Computed values

According to rev-vdW-DF2, monoclinic In₂Ge₂O₇ has a theoretical band gap of 1.96 eV. As measured, In2Ge2O7 (C2/m) has a band gap of 4.43 eV. According to r2SCAN, NbTiO₄ (Cmmm) has a formation energy of -3.04 eV/atom.